Computed values

| formula | space group | case | theory | result |
|---|---|---|---|---|
| SrCa2Cu9 | C2/m | (100) surface, 8.4 Å film | PBEsol | work function 3.4 eV |
| ordered Ga0.8Al0.2P0.6As0.4 | R3m | (11-20)-oriented surface, 5.9 Å slab | r2SCAN+SOC | ionization energy 5.6 eV |
| NbTi2Sn2S10 | C2/m | 2D slab, 1 monolayer | rVV10 | formation energy from the elements -0.9 eV atom⁻¹ |
| PtNiSi | P4/nmm | - | PBEsol | formation energy from the elements -0.7 eV atom⁻¹ |